Simulation summary

- TiFeGe (titanium iron germanide) in No. 62: DFT-r2SCAN Ti magnetic moment -0.27 Bohr magnetons, Fe magnetic moment 2.49 Bohr magnetons
- Pd₂Ni₂TiZrHfAs₄ in No. 6: DFT-r2SCAN average volume of hafnium atoms by Bader partitioning 13.4 Å3, average volume of zirconium atoms by Bader partitioning 13.6 Å3, average volume of titanium atoms by Bader partitioning 10.4 Å3, average volume of nickel atoms by Bader partitioning 12.9 Å3, average volume of palladium atoms by Bader partitioning 18.5 Å3, average volume of arsenic atoms by Bader partitioning 20.5 Å3
- Y₂ZrNbN₄ (yttrium zirconium niobium nitride) in No. 10: DFT-r2SCAN interband contribution to ε2 at 0.5 eV 41, interband contribution to ε2 at 0.75 eV 22, interband contribution to ε2 at 1 eV 20, interband contribution to ε2 at 1.25 eV 21, interband contribution to ε2 at 1.5 eV 11, interband contribution to ε2 at 2 eV 4.7
- FeTi₂O₅ (iron dititanate) in No. 63: r2SCAN+U m*h,∥c 15 m0, b-axis hole mass mh,b 25 m0, hole effective mass along the a axis 45 m0
- intermetallic Cr₂MnZn in No. 99: DFT-r2SCAN abs. cross section per particle volume (small sphere in water, 400–700 nm) 8.9 μm²/μm³, abs. cross section per particle volume (small sphere in water, 700–1350 nm) 4.6 μm²/μm³
- Ca₃Pt₄Si₄ (calcium platinum silicide) in No. 71: DFT-r2SCAN Si–Si nearest-neighbor distance 2.33 Å, Pt–Si nearest-neighbor distance 2.36 Å, Ca–Si nearest-neighbor distance 3.12 Å, Ca–Pt nearest-neighbor distance 3.17 Å
- ZrTi2W in P4/mmm: DFT-r2SCAN density of states at the Fermi energy including spin-orbit interaction 1.60 per eV per atom, cohesive energy with SOC 5.54 eV atom⁻¹
- RuAsO₄ in No. 109: DFT-r2SCAN L* (CIELAB colour) 56, a* value 5, CIE b* 4, CIELAB chroma C* 7